First-principles data

Formula, Space group, System, Functional, Strain energy per atom [meV atom⁻¹], ⟨σ_∥⟩ (tension positive) [GPa]
ordered Cd2Sn0.5Ge0.5O4, C2/m, (010)-plane biaxial strain: +1.5%, MACE-MPA-0 (machine-learned potential), 3.701, 2.848